DFT results

| Crystal | System | Method | Remark | Result |
|---|---|---|---|---|
| amorphous HfO<sub>2</sub> with 6.7 OH/nm² | reaction O-H* + HfCp(NMe2)3 → O-Hf(C5H5)(NMe2)2* + HNMe2 (HfCp(NMe2)3 = (cyclopentadienyl)tris(dimethylamido)hafnium) at a full inhibitor layer of (dimethylamino)trimethylsilane (bound by SiMe3(NMe2) + H* → SiC3H9* + C2H7N; 2.5 per nm²), less one molecule per cell,, cell footprint 1.19 nm² | rev-vdW-DF2//r2SCAN+rVV10 | not checked against measurements; one patch of a glass that a learned potential made | TS energy relative to separated reactants -0.27 eV; barrier height measured from the adsorbed state 0.69 eV; change in transition-state energy on inhibition, inhibited minus uninhibited, most favourable site on each surface 1.13 eV; E(adsorbed products) − E(separated reactants) -0.29 eV; net reaction energy with reactants and products at infinite separation -0.52 eV |
| one Bi atom on free-standing monolayer 1H-MoS2 with two neighbouring empty S columns | - | r2SCAN+rVV10 | not checked against measurements | penetration barrier through the sheet from the landing site 3.53 eV |
| low quartz (silica) | H<sub>i</sub>-O<sub>i</sub> complex, defect charge +1, C1 point symmetry | RPBE at r2SCAN's lattice | - | H···A distance (A = nearest acceptor faced by the defect H, here O) 1.639 angstrom; oxygen–hydrogen bond distance in the defect center 1.007 angstrom |
| gas-phase abstraction Ru(EtCp)(dmpd) + H → Ru(cyclo[C(CH2CH2)CHCHCHCH])(dmpd) + H2 | dmpd: 2,4-dimethylpentadienyl | r2SCAN-D4//ωB97X-D3(BJ) | the same calculation in ωB97M-V missed its lab check on transition metals' reaction enthalpies | Δ<sub>r</sub>H(298 K) 25.2 kJ mol⁻¹ |